Simulation summary

Task: estimate the r²SCAN+SOC result for monoclinic La₂Ir₂RhHg (C2/m) (remark: doubtful: it includes the strain energy of another functional's geometry).
Answer: mixing enthalpy with respect to R3̄m La₂Rh₃Hg and R3̄m La₂Ir₃Hg -1.674 meV/atom

Q: What does OFR2 give for La2IrRh2Hg (C2/m) (remark: doubtful: it includes the strain energy of another functional's geometry)?
A: The mixing enthalpy with respect to R3̄m La₂Rh₃Hg and R3̄m La₂Ir₃Hg is -3.202 meV/atom.